Compound	Case	Method	Remark	Net spin on the atom (in its Voronoi cell) [electrons]
Si-I	interstitial Al, charge +2, spin 1/2, about Td symmetry, nucleus: Si with 4 Si at 2.36 to 2.43 Å and 1 Al at 2.77 Å, 2.77 Å from the atom with the most spin, mean of 6 alike	PBEsol on HSE06 geometries	another electronic state than HSE06's; not a gapped ground state in this method	0.003